formula, system, method, remark, "per-molecule reaction energy ΔEr (from the uncoated surface and gaseous reactant, ΔEr < 0 favorable) [eV]"
clean alpha-Al2O3 (0001), "ordered monolayer of the phosphonic acid C6H2F5O3P (R-PO(OH)2 → RPO3H* + H*, R = pentafluorophenyl, H* on a surface anion), packing density 3.41 molecules/nm², 2 per supercell", r²SCAN+rVV10 on rev-vdW-DF2 geometries, "not checked against measurements; protons moved, so the layer isn't quite the equation's product; includes a rearrangement of the surface", -4.31